{"compound": "BaCdCl2O2Pb", "space_group": "No. 8", "method": "r2SCAN meta-GGA", "E_form [eV atom⁻¹]": -1.94}
{"compound": "In2Al4N5As", "space_group": "Cm", "method": "HSE06 hybrid DFT", "average volume per atom [Å³ per atom]": 13.6}